Calculations on N2H4* → 2 NH2* over rhodium(111) bearing 1.9 (EtCp) per nm² (supercell area of 1.57 nm²) with harmonic transition-state theory on rev-vdW-DF2 (remark: this method missed its lab check on clean surfaces' barriers) yield a log10 of the forward rate coefficient in s⁻¹ at 200 °C of 8.3, a log10 of the forward rate coefficient in s⁻¹ at 300 °C of 8.9, a log10 of the forward rate coefficient in s⁻¹ at 400 °C of 9.4 and a base-10 logarithm of the per-site reverse rate constant in s⁻¹ at 300 °C and unit coverages of -1.5.